We ran DFT-LDA on Al4GaN3As2 (space group R3m) and found that its average volume per atom is 14.0 Å3/atom.
When scandium gallium aluminum nitride (Sc2Ga2AlN5) (space group R3m) is calculated with DFT (PBEsol), the average volume per atom is 12.3 Å3/atom.
When intermetallic Nb2MoRu4Rh (space group P4/mmm) is calculated with DFT (PBEsol), the density ρ is 11.24 g/cm³, the average nearest-neighbour interatomic distance is 2.729 Å, the a is 3.897 Å, the unit cell dimension c is 7.674 Å and the ⟨d_NN⟩ (Rh site, 14-fold coordination) is 2.891 Å.
We ran HISS on barium magnesium silicide (BaMgSi3) (space group I-4m2) and found that its average volume per atom is 22.2 Å3/atom.
We ran DFT (PBEsol) on SbTaO4 (space group Cmc2_1) and found that its Debye temperature from elastic constants is 311.8 K.
We ran HSE06 hybrid DFT on barium magnesium sulfide (Ba2MgS3) (space group P-3m1) and found that its formation energy from the elements is -1.94 eV atom⁻¹.
When barium platinum oxide (Ba3PtO4) (space group I4/mmm) is calculated with SOGGA11, the lowest zone-center optical phonon frequency (negative if imaginary) is -44.84 1/cm, the ⟨ε_∞⟩ is 5.548 and the long-wavelength index of refraction (isotropic average) is 2.355.
When rubidium magnesium chloride (RbMgCl3) (space group Pm-3m) (biaxially strained by -1% in the (110) plane) is calculated with WC, the lowest zone-center optical phonon frequency (negative if imaginary) is 65.03 1/cm.
We ran DFT (PBEsol) on Li3PTe4 (space group P-43m) (remark: doubtful) and found that its ε_s is 4.7.
We ran GW (G0W0 from HSE06) on silver mercury bismuth fluoride (AgHgBiF6) (space group P3) and found that its theoretical minimum direct band gap is 5.185 eV.
We ran DFT (PBEsol) on scandium indium aluminum nitride (Sc2In2AlN5) (space group R3m) and found that its lowest zone-center optical phonon frequency (negative if imaginary) is 83.83 1/cm.
When CaBaOSe (space group P6_3mc) is calculated with r2SCAN meta-GGA (remark: doubtful), the orientationally averaged effective hole mass (harmonic average) is 1.593 m0.
We ran r2SCAN meta-GGA on strontium indium tin oxide (SrIn2SnO6) (space group R3) (at the lattice parameters of CaIn2SnO6) and found that its lowest zone-center optical phonon frequency (negative if imaginary) is 123.7 1/cm, its ⟨ε_∞⟩ is 4.006, its long-wavelength index of refraction (isotropic average) is 2.002 and its refractive index difference n_e − n_o is -0.044.
When Ta2Si3C4Ge (space group I-4m2) (-4.5% biaxial strain in (110), no Poisson relaxation) is calculated with MS2, the DOS within ~0.2 eV of E_F is 0.511 states/eV per atom.
When scandium indium nitride (ScInN2) (space group R-3m) (+2.4% biaxial strain in (0001), no Poisson relaxation) is calculated with mTASK, the theoretical minimum direct band gap is 3.069 eV.
When intermetallic Ca2Pt3Ag (space group R-3m) (at the lattice parameters of Ca2Pt3Cu) is calculated with mBEEF, the DOS within ~0.2 eV of E_F is 0.533 states/eV per atom.